First-principles data

| compound | symmetry | case | method | substitution energy E_sub [eV] |
|---|---|---|---|---|
| tetragonal RuMoNb6 | I4/mmm | Ir_Ru, 1 in every 4 substituted | r²SCAN+SOC | -0.64 |
| trigonal Y3Sb2Se | P-3m1 | S_Se, 1 in every 4 substituted | HSE06 | -0.14 |
| monoclinic IrYO4 | P2_1/c | N_O (site 1 of 4), 1 in every 32 substituted | MACE-MPA-0 (machine-learned potential) | 4.22 |
| orthorhombic ordered In0.2Ga0.8N | Imm2 | P_N (next to 2 Ga and 2 In), 1 in every 15 substituted | HSE06 | 1.72 |